{"formula": "gas-phase abstraction Ru(cod)(CO)3 + Cl → Ru(cyclo[CH2CH2CHCHCH2CHCHCH])(CO)3 + HCl", "case": "cod: 1,5-cyclooctadiene", "xc": "r2SCAN-D4//ωB97X-D3(BJ)", "remark": "the same calculation in ωB97M-V missed its lab check on activation energies", "activation enthalpy at 298 K relative to the separated reactants on the doublet surface [kJ/mol]": -88.6}
{"formula": "the gas-phase protolysis WO2ClF + HF → WO2F2 + HCl", "xc": "r2SCAN-D4//ωB97X-D3(BJ)", "remark": "the same calculation in ωB97M-V missed its lab check on activation energies", "ΔH‡(298 K) relative to separated reactants on the singlet surface [kJ/mol]": 12.1}
{"formula": "the gas-phase abstraction Ni(EtCp)2 + F → Ni(cyclo[C(CHCH3)CHCHCHCH])(EtCp) + HF", "xc": "r2SCAN-D4//ωB97X-D3(BJ)", "remark": "the same calculation in ωB97M-V missed its lab check on activation energies", "activation enthalpy at 298 K relative to the separated reactants on the doublet surface [kJ/mol]": -234.8}
{"formula": "gas-phase ligand exchange between ZnH(C2H5) and SiH4 to form ZnH2 and SiH3CH2CH3", "xc": "CCSD(T)//ωB97X-D3(BJ)", "remark": "not checked against measurements; its basis overbinds saddles with such heavy atoms, so the barrier is probably too low", "ΔH‡(298 K) relative to separated reactants on the singlet surface [kJ/mol]": 122.9}